DFT results

| Crystal | System | Method | ΔQ in the one-dimensional configuration coordinate diagram (+1/0) [amu^½ Å] | ΔR_max between charge states +1 and 0 [angstrom] |
|---|---|---|---|---|
| 3C-carborundum | cobalt replacing silicon, total magnetization (μB): 0 for q = +1, 1 for q = 0 | DD-r2SCAN | 0.83 | 0.11 |